First-principles data

Compound, Space group, Theory, Average distance from Al to its 3 nearest neighbors [Å]
Al2Ta3SiC5, P1, DFT (PBEsol), 2.107